Computed values

crystal & space group & system & theory & result \\
\hline
tetragonal TaVW$_4$Mo$_2$ & No. 115 & - & DFT (r2SCAN) & lattice constant a 4.466 Å; lattice constant c 6.326 Å; density 15.25 g/cm³; mean distance to the nearest neighbour 2.727 Å; mean distance from W to its 8 nearest neighbours 2.737 Å \\
orthorhombic BaAg$_5$Ga$_2$ & No. 71 & - & DFT (r2SCAN) & lattice constant a 4.325 Å; lattice constant b 7.551 Å; lattice constant c 10.49 Å; density 7.909 g/cm³; mean distance to the nearest neighbour 2.716 Å; shortest distance between two atoms 2.610 Å \\
orthorhombic Zr$_3$Ti$_4$As$_4$ & No. 71 & Ge replacing As (8-fold site), Ge doping level: 8.33% & DFT (r2SCAN) & lattice constant a 3.608 Å; lattice constant b 7.711 Å; lattice constant c 14.12 Å; mean distance from the doped site to its 8 nearest neighbours 2.641 Å; change in volume per atom 0.267 % \\
tetragonal RuCo$_4$Ni$_2$ & No. 107 & - & DFT (PBEsol) & lattice constant a 2.505 Å; lattice constant c 24.19 Å; density 9.941 g/cm³; mean distance to the nearest neighbour 2.449 Å; shortest distance between two atoms 2.437 Å \\